Simulation summary

formula & symmetry & system & functional & remark & result & experiment \\
\hline
SnWTe2Se2 & P-1 & - & r2SCAN meta-GGA & - & volume per atom 29.4 A^3/atom & - \\
BaNCSCl(010) surface & P2_1/m & film thickness 4.6 Å & r2SCAN meta-GGA & - & IP 6.70 eV & - \\
indium monochloride (InCl) & Cmcm & (100) face, film thickness 8.6 Å & r2SCAN meta-GGA & - & mean nearest-neighbour distance 2.815 Å; distance between the top and bottom atomic planes of the slab 6.285 Å; min. internuclear distance 2.697 Å & - \\
TiHf2N3(10-10) surface & P-3m1 & film thickness 10.8 Å & DFT (PBEsol) & - & vacuum work function 4.01 eV & - \\
ScSb3Se2Te4 & - & neutral antisite Se on the Sb sublattice (site 1 of 3) in a sheet, periodic cell with 20 atoms & revPBE & doubtful & vacuum work function 4.86 eV & - \\
MoWGeSi3(010) surface & Amm2 & film thickness 6.8 Å & r2SCAN meta-GGA & - & mean nearest-neighbour distance 2.533 Å; distance between the top and bottom atomic planes of the slab 4.972 Å; min. internuclear distance 2.481 Å & - \\
ilmenite-type MgSnO3 & R-3 & - & DFT (PBE) & - & density ρ 5.422 g/cc; mean nearest-neighbour distance 2.064 Å; cell length a 5.328 Å; cell parameter along the c axis 14.28 Å; mean nearest-neighbour (NN) distance of tin for a coordination number of 6 2.111 Å & a = 5.234 Å (rhombohedral) \\
WTa & - & (100) slab, ~11 Å thick, outermost W replaced by Al & r2SCAN meta-GGA & - & vacuum work function 3.49 eV & - \\
Pd2CoRuSi8 & P2/m & neutral Si vacancy (next to 2 Co, 1 Pd, 1 Ru and 6 Si), 24-site supercell, all Δμ = 0 relative to the elemental phases & PET-OMat-S (machine-learned potential) & doubtful: it relaxed to a cell whose proportions differ from the given one's by over 8% & formation energy E_f 1.66 eV & - \\
B2Te5(100) surface & I4/m & film thickness 7.6 Å & DFT (PBEsol) & - & IP 4.82 eV & - \\
PtNi3 & - & (111) film, about 8 Å thick, with Fe for the outermost Pt & DFT (PBE) & - & calculated energy band gap 0.00 eV & - \\
ordered Mg0.5Zn0.5O(11-20) surface & P3m1 & film thickness 4.9 Å & DFT (PBEsol) & - & surface formation energy 1.27 J/m² & - \\